Calculated properties

Crystal	Space group	Case	Theory	Remark	Arrhenius activation energy of the basal-plane mass-transport diffusion coefficient of W (not the tracer coefficient) at 300 °C [eV]	log10[D_W (cm² s⁻¹)] for net mass transport, not tracer diffusion, at 100 °C, ⊥ c	log10[D_W (cm² s⁻¹)] for net mass transport, not tracer diffusion, at 300 °C, ⊥ c	log10[D_W (cm² s⁻¹)] for net mass transport, not tracer diffusion, at 400 °C, ⊥ c
tungsten disilicide	#139	off-stoichiometric, +0.2 at.% Si	PBEsol + transition-state theory with r2SCAN vibrations	the same calculation in r2SCAN missed its lab check on diffusion in compounds; a lower path may exist; may not be converged with the cell's size	5.12	-72.4	-48.2	-41.6